{"formula": "BaIO2Sc", "sg": "Cmcm, no. 63", "case": "neutral missing barium atom, 30-atom cell", "xc": "HSE06 hybrid DFT", "computed widest gap near the Fermi level [eV]": 2.537, "computed gap between filled and empty levels [eV]": 1.704}
{"formula": "TaNbO5", "sg": "Cm", "xc": "HSE06@PBE", "computed widest gap near the Fermi level [eV]": 4.695, "computed gap between filled and empty levels [eV]": 4.695}
{"formula": "calcite-type SrCO3", "sg": "R-3c", "xc": "PBEsol+D3(BJ)", "computed widest gap near the Fermi level [eV]": 4.646, "computed gap between filled and empty levels [eV]": 4.646}
{"formula": "Ta2O5", "sg": "Cmmm", "xc": "DFT (PBEsol)", "computed widest gap near the Fermi level [eV]": 2.151, "computed gap between filled and empty levels [eV]": 2.151, "lab value": "Ta2O5 (phase not stated): band gap 4.0 eV"}
{"formula": "AlLa2O6Sc", "sg": "R-3, no. 148", "case": "neutral scandium-on-lanthanum antisite, 30-atom cell", "xc": "HSE06 hybrid DFT", "computed widest gap near the Fermi level [eV]": 5.846, "computed gap between filled and empty levels [eV]": 5.846}
{"formula": "hexagonal cadmium sulfide", "xc": "PBE0", "computed widest gap near the Fermi level [eV]": 3.101, "computed gap between filled and empty levels [eV]": 3.101, "lab value": "band gap 2.42 eV (bulk)"}
{"formula": "chalcopyrite beryllium silicon nitride", "sg": "I-42d, no. 122", "xc": "mBJ", "computed widest gap near the Fermi level [eV]": 5.102, "computed gap between filled and empty levels [eV]": 5.102}
{"formula": "rutile titanium dioxide", "case": "sulfur-on-oxygen substitution, 1 in 16", "xc": "GFN1-xTB (tight binding)", "computed widest gap near the Fermi level [eV]": 0.864, "computed gap between filled and empty levels [eV]": 0.864, "lab value": "undoped TiO2 (rutile, P42/mnm): band gap 3.0 eV (direct)"}